First-principles data

r2SCAN+rVV10 predicts that Cu(111) with one in four surface atoms substituted by Pt (remark: the added element's arrangement is assumed) has a work function φ of 5.1 eV.
optB88-vdW//rev-vdW-DF2 predicts that the (101) surface plane of hafnium monosilicide (space group Pnma) (outer planes as cut: Si/Hf/Hf/Hf at depths of 0.0/0.1/1.1/1.5 Å, axes: 6.9 × 3.8 × 5.2 Å) (remark: not checked against measurements) has a work function φ of 4.4 eV.